{"formula": "Eu-substituted polar orthorhombic HfO2 with Eu on 6.25% of cation sites and 1.56% of the O sites vacant to compensate it", "case": "stress-free, one quasi-random Hf30Eu2O63 cell", "xc": "DFT (PBEsol)", "average clamped static dielectric constant": 22.7, "static dielectric constant for E ∥ a (long axis), clamped cell": 20.1, "low-frequency dielectric constant along [010], clamped cell": 24.4, "polar-axis (c) static dielectric constant, strain-clamped": 23.4}
{"formula": "Sm-doped monoclinic HfO2 (P21/c) with Sm on 12.5% of cation sites and charge-compensating vacancies on 3.12% of O sites", "case": "stress-free, one quasi-random Hf28Sm4O62 cell", "xc": "DFT-LDA", "average clamped static dielectric constant": 17.5, "smallest principal component of the clamped static dielectric tensor": 15.0, "intermediate principal clamped static permittivity ε^S": 18.0, "largest eigenvalue of the static dielectric tensor at fixed strain": 19.5}
{"formula": "tetragonal HfO2:Y,P (P42/nmc, 9.38% Y and 9.38% P relative to all cations)", "case": "stress-free, one quasi-random Hf26Y3P3O64 cell", "xc": "r2SCAN meta-GGA", "remark": "the same calculation in r2SCAN+rVV10 missed its lab check; the tetragonal cell is distorted, and is tetragonal only on average; the cell is held, and may deform if free", "average clamped static dielectric constant": 32.4, "smallest principal component of the clamped static dielectric tensor": 23.6, "intermediate principal clamped static permittivity ε^S": 31.7, "largest eigenvalue of the static dielectric tensor at fixed strain": 41.8}
{"formula": "polar Pca2₁ orthorhombic Hf0.5Zr0.5O2", "case": "(001) film at -3% biaxial strain, one quasi-random Hf16Zr16O64 cell", "xc": "DFT (PBEsol)", "remark": "not checked against measurements", "average clamped static dielectric constant": 22.0, "κ along the surface normal of the film (static, fixed strain)": 23.5, "orientationally averaged ε∞": 5.35, "static dielectric constant for E ∥ a (long axis), clamped cell": 19.3, "low-frequency dielectric constant along [010], clamped cell": 23.2, "polar-axis (c) static dielectric constant, strain-clamped": 23.5}
{"formula": "perovskite polymorph of SrHfO3", "case": "(001) film at -1% biaxial strain, space group P21/m, pseudocubic axes a ≤ b, single domain at 0 K and fixed strain", "xc": "r2SCAN+rVV10 with PBEsol's Born charges and ε∞", "remark": "not checked against measurements", "average total (electronic + ionic) dielectric constant": 26.2, "static k value in the film thickness direction": 28.9, "εa(0)": 24.2, "static permittivity in the b direction": 25.4, "c-axis static κ": 28.9}
{"formula": "magnesium-doped tetragonal Hf0.5Zr0.5O2 (space group P42/nmc) with Mg on 3.12% of its cation sites and compensating vacancies on 1.56% of its O sites", "case": "clamped to the polar phase's (001) plane at +1% biaxial strain, in its own lowest orientation, one quasi-random Zr16Hf15MgO63 cell", "xc": "r2SCAN+rVV10", "remark": "this method missed its lab check; the tetragonal cell is distorted, and is tetragonal only on average", "average clamped static dielectric constant": 41.0, "out-of-plane static permittivity at fixed strain, fourfold axis in plane": 52.1, "smallest principal component of the clamped static dielectric tensor": 19.3, "intermediate principal clamped static permittivity ε^S": 48.0, "largest eigenvalue of the static dielectric tensor at fixed strain": 55.6}
{"formula": "tetragonal (P42/nmc) phase of HfO2 with cation-site Sc on 3.12% of cation sites and anion-site F on 1.56% of anion sites", "case": "stress-free, one quasi-random Hf31ScO63F cell", "xc": "r2SCAN+rVV10", "remark": "this method missed its lab check; linear only in small fields; functionals disagree widely", "average clamped static dielectric constant": 99.8, "smallest principal component of the clamped static dielectric tensor": 17.0, "intermediate principal clamped static permittivity ε^S": 108.1, "largest eigenvalue of the static dielectric tensor at fixed strain": 174.4}
{"formula": "rutile phase of TiO2", "case": "(110) film strained 50% of the way to the lattice of WO2, space group Imma, the ideal rutile cell's axes a ≤ b, single domain at 0 K and fixed strain", "xc": "DFT (PBEsol)", "remark": "the same calculation in r2SCAN+rVV10 missed its lab check; undoped rutile TiO2 comes out much too soft", "average total (electronic + ionic) dielectric constant": 120, "static k value in the film thickness direction": 111, "εa(0)": 91.7, "static permittivity in the b direction": 91.7, "c-axis static κ": 178}
{"formula": "Ca-doped monoclinic ZrO2 (P21/c) with Ca on 3.12% of cation sites and charge-compensating vacancies on 1.56% of O sites", "case": "clamped to the polar phase's (001) plane at -1% biaxial strain, in its own lowest orientation, one quasi-random Zr31CaO63 cell", "xc": "DFT (PBEsol)", "remark": "not checked against measurements", "average clamped static dielectric constant": 19.8, "out-of-plane static dielectric constant (constant strain, long axis parallel to the film normal, twofold axis perpendicular to it)": 16.7, "orientationally averaged ε∞": 5.25, "smallest principal component of the clamped static dielectric tensor": 16.4, "intermediate principal clamped static permittivity ε^S": 21.1, "largest eigenvalue of the static dielectric tensor at fixed strain": 21.9}
{"formula": "Si-doped polar orthorhombic ZrO2 (Pca2₁) with Si on 3.12% of cation sites", "case": "stress-free, one quasi-random Zr31SiO64 cell", "xc": "DFT (PBEsol)", "average clamped static dielectric constant": 28.0, "static dielectric constant for E ∥ a (long axis), clamped cell": 23.1, "low-frequency dielectric constant along [010], clamped cell": 31.6, "polar-axis (c) static dielectric constant, strain-clamped": 29.2}
{"formula": "lutetium-doped tetragonal ZrO2 (space group P42/nmc) with Lu on 6.25% of its cation sites and compensating vacancies on 1.56% of its O sites", "case": "stress-free, one quasi-random Zr30Lu2O63 cell", "xc": "r2SCAN+rVV10", "remark": "this method missed its lab check", "average clamped static dielectric constant": 40.9, "smallest principal component of the clamped static dielectric tensor": 20.4, "intermediate principal clamped static permittivity ε^S": 50.8, "largest eigenvalue of the static dielectric tensor at fixed strain": 51.5}
{"formula": "Ga-substituted polar orthorhombic Hf0.5Zr0.5O2 with Ga on 6.25% of cation sites and 1.56% of the O sites vacant to compensate it", "case": "(001) film at +2% biaxial strain, one quasi-random Hf15Zr15Ga2O63 cell", "xc": "r2SCAN+rVV10", "remark": "not checked against measurements", "average clamped static dielectric constant": 26.6, "κ along the surface normal of the film (static, fixed strain)": 29.1, "orientationally averaged ε∞": 4.81, "static dielectric constant for E ∥ a (long axis), clamped cell": 20.9, "low-frequency dielectric constant along [010], clamped cell": 29.9, "polar-axis (c) static dielectric constant, strain-clamped": 29.1}
{"formula": "La-doped t-HfO2 (P42/nmc) with 6.25% cation substitution, 1.56% charge-compensating and 3.12% uncompensated O vacancies per O site", "case": "stress-free, one quasi-random Hf30La2O61 cell", "xc": "DFT-LDA", "remark": "the same calculation in r2SCAN+rVV10 missed its lab check; the tetragonal cell is distorted, and is tetragonal only on average", "average clamped static dielectric constant": 30.7, "smallest principal component of the clamped static dielectric tensor": 25.0, "intermediate principal clamped static permittivity ε^S": 29.3, "largest eigenvalue of the static dielectric tensor at fixed strain": 37.8}
{"formula": "8-formula-unit SrTiO3 perovskite supercell with 3 Sn substituted for Ti", "case": "one quasi-random cell, stress-free, space group P1, pseudocubic axes a ≤ b ≤ c, single domain at 0 K and fixed strain", "xc": "r2SCAN+rVV10 with PBEsol's Born charges and ε∞", "remark": "this method missed its lab check; a very soft mode makes the permittivity uncertain along one axis; functionals disagree over twofold along one direction; functionals disagree on how polar it is; the cell is polar, so this may be a frozen ferroelectric's response; omits the quantum motion that keeps real SrTiO3 non-polar", "average total (electronic + ionic) dielectric constant": 92.9, "εa(0)": 112, "static permittivity in the b direction": 124, "c-axis static κ": 43.6}
{"formula": "tetragonal (P42/nmc) ZrO2 with In on 6.25% of the cation sites and Ta on 6.25% of the cation sites", "case": "stress-free, one quasi-random Zr28In2Ta2O64 cell", "xc": "r2SCAN+rVV10", "remark": "this method missed its lab check", "average clamped static dielectric constant": 57.4, "smallest principal component of the clamped static dielectric tensor": 18.1, "intermediate principal clamped static permittivity ε^S": 75.9, "largest eigenvalue of the static dielectric tensor at fixed strain": 78.1}
{"formula": "scandium-doped tetragonal ZrO2 (space group P42/nmc) with Sc on 6.25% of its cation sites and compensating vacancies on 1.56% of its O sites", "case": "clamped to the polar phase's (111) plane at 0% biaxial strain, in its own lowest orientation, one quasi-random Zr30Sc2O63 cell", "xc": "DFT (PBEsol)", "remark": "the same calculation in r2SCAN+rVV10 missed its lab check", "average clamped static dielectric constant": 47.5, "clamped out-of-plane static dielectric constant, with the fourfold axis tilted about 55° from the normal": 46.0, "smallest principal component of the clamped static dielectric tensor": 20.8, "intermediate principal clamped static permittivity ε^S": 60.8, "largest eigenvalue of the static dielectric tensor at fixed strain": 61.1}
{"formula": "Sr-substituted polar orthorhombic Hf0.5Zr0.5O2 with Sr on 3.12% of cation sites and 1.56% of the O sites vacant to compensate it", "case": "(111) film at -2% biaxial strain, one quasi-random Zr16Hf15SrO63 cell", "xc": "DFT-LDA", "remark": "not checked against measurements", "average clamped static dielectric constant": 22.3, "κ along the surface normal of the film (static, fixed strain)": 23.6, "orientationally averaged ε∞": 5.29, "static dielectric constant for E ∥ a (long axis), clamped cell": 19.3, "low-frequency dielectric constant along [010], clamped cell": 23.2, "polar-axis (c) static dielectric constant, strain-clamped": 24.5}
{"formula": "rutile phase of TiO2", "case": "(111) film at -3% biaxial strain, space group Cm, the ideal rutile cell's axes a ≤ b, single domain at 0 K and fixed strain", "xc": "r2SCAN+rVV10 with PBEsol's Born charges and ε∞", "remark": "this method missed its lab check; functionals disagree over twofold along one direction; functionals disagree on how polar it is; the cell is polar, so this may be a frozen ferroelectric's response; undoped rutile TiO2 comes out much too soft", "average total (electronic + ionic) dielectric constant": 264, "static k value in the film thickness direction": 550, "εa(0)": 256, "static permittivity in the b direction": 256, "c-axis static κ": 281}
{"formula": "aluminum-doped tetragonal HfO2 (space group P42/nmc) with Al on 12.5% of its cation sites and compensating vacancies on 3.12% of its O sites", "case": "clamped to the polar phase's (001) plane at +2% biaxial strain, in its own lowest orientation, one quasi-random Hf28Al4O62 cell", "xc": "DFT-LDA", "remark": "the same calculation in r2SCAN+rVV10 missed its lab check; the tetragonal cell is distorted, and is tetragonal only on average", "average clamped static dielectric constant": 27.7, "out-of-plane static permittivity at fixed strain, fourfold axis in plane": 28.8, "smallest principal component of the clamped static dielectric tensor": 18.7, "intermediate principal clamped static permittivity ε^S": 25.2, "largest eigenvalue of the static dielectric tensor at fixed strain": 39.1}
{"formula": "polar orthorhombic (Pca21) Hf0.5Zr0.5O2 with Ba on 3.12% of the cation sites and compensating vacancies on 1.56% of the O sites", "case": "(001) film at -2% biaxial strain, one quasi-random Zr16Hf15BaO63 cell", "xc": "r2SCAN meta-GGA", "remark": "not checked against measurements", "average clamped static dielectric constant": 22.3, "κ along the surface normal of the film (static, fixed strain)": 24.7, "orientationally averaged ε∞": 4.87, "static dielectric constant for E ∥ a (long axis), clamped cell": 19.6, "low-frequency dielectric constant along [010], clamped cell": 22.6, "polar-axis (c) static dielectric constant, strain-clamped": 24.7}
{"formula": "polar orthorhombic (Pca21) HfO2 with Pb on 3.12% of the cation sites and compensating vacancies on 1.56% of the O sites", "case": "stress-free, one quasi-random Hf31PbO63 cell", "xc": "DFT (PBEsol)", "average clamped static dielectric constant": 22.8, "static dielectric constant for E ∥ a (long axis), clamped cell": 20.6, "low-frequency dielectric constant along [010], clamped cell": 24.4, "polar-axis (c) static dielectric constant, strain-clamped": 23.4}
{"formula": "rutile-phase TiO2 containing 2 Er in place of Ti and 1 vacant O site per 12 formula units", "case": "lowest arrangement found, stress-free, space group P1, the ideal rutile cell's axes a ≤ b, single domain at 0 K and fixed strain", "xc": "DFT-LDA", "remark": "the same calculation in r2SCAN+rVV10 missed its lab check; the rutile cell can't hold a distortion that may lower it; functionals disagree on whether it's polar; the cell is polar, so this may be a frozen ferroelectric's response; undoped rutile TiO2 comes out much too soft", "average total (electronic + ionic) dielectric constant": 55.3, "εa(0)": 39.1, "static permittivity in the b direction": 44.7, "c-axis static κ": 82.0}
{"formula": "samarium-doped tetragonal ZrO2 (space group P42/nmc) with Sm on 6.25% of its cation sites and compensating vacancies on 1.56% of its O sites", "case": "stress-free, one quasi-random Zr30Sm2O63 cell", "xc": "HSE06 hybrid DFT", "remark": "the same calculation in r2SCAN+rVV10 missed its lab check", "average clamped static dielectric constant": 45.3, "smallest principal component of the clamped static dielectric tensor": 21.6, "intermediate principal clamped static permittivity ε^S": 56.6, "largest eigenvalue of the static dielectric tensor at fixed strain": 57.8}
{"formula": "Sc-substituted polar orthorhombic Hf0.5Zr0.5O2 with Sc on 18.8% of cation sites and 4.69% of the O sites vacant to compensate it", "case": "stress-free, one quasi-random Hf13Zr13Sc6O61 cell", "xc": "HSE06 hybrid DFT", "remark": "the polar phase is strongly distorted; a more distorted form of the stress-free polar phase is lower; linear only in small fields", "average clamped static dielectric constant": 32.7, "static dielectric constant for E ∥ a (long axis), clamped cell": 23.0, "low-frequency dielectric constant along [010], clamped cell": 27.1, "polar-axis (c) static dielectric constant, strain-clamped": 48.1}